Computed values

## In₂Al₅P₃As₄ (R3m), -1.5% strain applied along the [0001] axis
DFT-LDA results
energy relative to the unstrained cell: 2.084 meV/atom
uniaxial stress, positive in tension: -1.954 GPa

## MoWO6 (P-1)
DFT (PBEsol) results
volume: 13.5 Å³/atom

## GaAl2Sb3 (C222)
DFT (r2SCAN) results
volume: 29.3 Å³/atom

## Zr-Sc compound ZrSc (Pmma), periodic 3/3 multilayer
DFT (r2SCAN) results
remark: doubtful
phonon-limited resistivity at 300 K: 132.1 μΩ cm

## zirconium tin oxide (ZrSn₂O₆) (P-31m)
DD-RSH-CAM results
calculated smallest direct gap: 6.313 eV

## Ti-Ag compound TiAg (Pmma), biaxially strained by +2.4% in the (010) plane
DFT (PBEsol) results
lowest optical phonon at the zone centre (negative if imaginary): 83.85 cm⁻¹

## gallium aluminum antimonide (GaAlSb₂) (Pmc2₁)
hybrid DFT (HSE06) results
calculated band gap: 1.09 eV

## In₂Ga₂BAs₅ (I-4m2), +1.5% strain applied along the [110] axis
GFN1-xTB (tight binding) results
energy relative to the unstrained cell: 0.639 meV/atom
uniaxial stress, positive in tension: 0.634 GPa